Calculated properties

compound, symmetry, theory, result
MgSnF4, P-1, DFT-r2SCAN, field gradient Vzz (Sn) -19.5 ×10²¹ V/m²; field gradient's asymmetry (Sn) 0.23
LaYInAl, P4mm, DFT-r2SCAN, field gradient Vzz (In) -0.44 ×10²¹ V/m²; field gradient's asymmetry (In) 0.00; quadrupole coupling size (In) 8.12 MHz; highest NQR line (In) 1.35 MHz; field gradient Vzz (Al) -0.07 ×10²¹ V/m²; field gradient's asymmetry (Al) 0.00
Y4As3Te, P6_3/mmc, r²SCAN+rVV10, field gradient Vzz (Te) 3.34 ×10²¹ V/m²; field gradient's asymmetry (Te) 0.00
YSc7, Fm-3m, DFT-r2SCAN, field gradient Vzz (Y) 0.20 ×10²¹ V/m²; field gradient's asymmetry (Y) 0.00
Ba2CaSi2O6, R-3m, DFT-r2SCAN, field gradient Vzz (Ba) 14.0 ×10²¹ V/m²; field gradient's asymmetry (Ba) 0.00; quadrupole coupling size (Ba) 79.7 MHz; highest NQR line (Ba) 39.8 MHz; field gradient Vzz (Ca) 0.09 ×10²¹ V/m²; field gradient's asymmetry (Ca) 0.00
Sr2Pt4Ga3As, P-4m2, DFT-r2SCAN, field gradient Vzz (Sr) -1.19 ×10²¹ V/m²; field gradient's asymmetry (Sr) 0.05; quadrupole coupling size (Sr) 8.78 MHz; highest NQR line (Sr) 1.46 MHz; field gradient Vzz (As) -7.08 ×10²¹ V/m²; field gradient's asymmetry (As) 0.00
CuSc6I10, P-1, r²SCAN+rVV10, field gradient Vzz (Cu) -0.48 ×10²¹ V/m²; field gradient's asymmetry (Cu) 0.99; quadrupole coupling size (Cu) 2.54 MHz; highest NQR line (Cu) 1.46 MHz
Y6Sb2AsSe3, C2/m, r²SCAN+rVV10, field gradient Vzz (Sb) 1.73 ×10²¹ V/m²; field gradient's asymmetry (Sb) 0.47; quadrupole coupling size (Sb) 22.7 MHz; highest NQR line (Sb) 6.56 MHz; field gradient Vzz (As) 1.78 ×10²¹ V/m²; field gradient's asymmetry (As) 0.79
Ta2V2Mo3, C2/m, DFT-r2SCAN, field gradient Vzz (Ta) -0.98 ×10²¹ V/m²; field gradient's asymmetry (Ta) 0.05; quadrupole coupling size (Ta) 75.4 MHz; highest NQR line (Ta) 16.2 MHz; field gradient Vzz (V) -0.33 ×10²¹ V/m²; field gradient's asymmetry (V) 0.49
Ca5RhAg4, P4/mmm, DFT-r2SCAN, field gradient Vzz (Rh) 1.26 ×10²¹ V/m²; field gradient's asymmetry (Rh) 0.00
Mg30CoTiO32, P4/mmm, r²SCAN+U, field gradient Vzz (Co) 3.52 ×10²¹ V/m²; field gradient's asymmetry (Co) 0.00; quadrupole coupling size (Co) 35.7 MHz; highest NQR line (Co) 7.66 MHz; field gradient Vzz (Ti) 2.30 ×10²¹ V/m²; field gradient's asymmetry (Ti) 0.00
SrMgZnSn2, I-4m2, DFT-r2SCAN, field gradient Vzz (Sr) 2.14 ×10²¹ V/m²; field gradient's asymmetry (Sr) 0.00; quadrupole coupling size (Sr) 15.8 MHz; highest NQR line (Sr) 2.63 MHz; field gradient Vzz (Mg) -0.70 ×10²¹ V/m²; field gradient's asymmetry (Mg) 0.00
Ba2PdH2S10O34, P-1, DFT-r2SCAN, field gradient Vzz (Ba) -1.51 ×10²¹ V/m²; field gradient's asymmetry (Ba) 0.68; quadrupole coupling size (Ba) 8.64 MHz; highest NQR line (Ba) 4.64 MHz; field gradient Vzz (H) 2.54 ×10²¹ V/m²; field gradient's asymmetry (H) 0.16
C10H16FeN6O2, Cc, r²SCAN+rVV10, field gradient Vzz (Fe) 5.41 ×10²¹ V/m²; field gradient's asymmetry (Fe) 0.65
MgHf4Zr5, P4/mmm, DFT-r2SCAN, field gradient Vzz (Mg) -1.06 ×10²¹ V/m²; field gradient's asymmetry (Mg) 0.00; quadrupole coupling size (Mg) 5.12 MHz; highest NQR line (Mg) 1.54 MHz
Nb2CuAs, P2_1/m, DFT-r2SCAN, field gradient Vzz (Cu) 2.36 ×10²¹ V/m²; field gradient's asymmetry (Cu) 0.60; quadrupole coupling size (Cu) 12.5 MHz; highest NQR line (Cu) 6.64 MHz; field gradient Vzz (As) 1.54 ×10²¹ V/m²; field gradient's asymmetry (As) 0.79